DFT results

At the DFT-HSE06 level, a zirconium atom occupying a scandium lattice site in TiSc2B6 [P-31m] (1 of 12 replaced) shows a ΔE_sub of -0.6 eV.

At the HISS+SOC level, Al3B2P4As (010) [Cm] (d_slab = 5.3 Å) shows a calculated band gap Eg of 0.8 eV.

At the MACE-MPA-0 (machine-learned potential) level, the (100) surface of YMnFeGe2 [I-4m2] (3.9 Å film) shows a surface formation energy of 1.5 J/m2.

At the DFT-r2SCAN level, a neutral oxygen monovacancy (4-fold site) in PtHfSr2O6 [C2/m] (30-atom cell, μi = μi(pure element)) shows a formation energy E_f of 3.5 eV.

According to DFT-r2SCAN, a neutral magnesium-on-platinum antisite defect (site 4 of 5) in Sn6Pt5Mg4 [Cm] (calculated in a cell of 45 atoms) has an average displacement of first-nearest-neighbor atoms away from the defect site of 0.129 angstrom and a maximum host-atom displacement of 0.203 angstrom.

At the PBEsol+SOC level, NbCrSrBaO6 [F-43m] (remark: not the ground state; doubtful: it includes the strain energy of another functional's geometry) shows an energy of mixing ΔE_mix (reference states: Ba2CrNbO6 and Sr2CrNbO6, both in space group Fm-3m) of 5.164 meV/atom.

According to WC, MnZrSr2O6 [Fm-3m] (remark: not the ground state) has a net magnetic moment μ of 0.3 Bohr magnetons per atom.

At the PET-OMat-S (machine-learned potential) level, Hg4CdS2Se3 (100) [I-4m2] (d_slab = 4.3 Å) shows a surface formation energy of 0.1 J/m2.